DFT results

* Sc3NiC4 (space group #71), (100) surface plane, film 8.5 angstroms in thickness: r2SCAN meta-GGA density of states N(E) averaged over approximately EF ± 0.2 eV 0.414 states/eV per atom
* FeB-type ZrGe: r2SCAN meta-GGA computed electronic band gap 0.00 eV; vs expt.: band gap = 0 eV (metallic, no gap)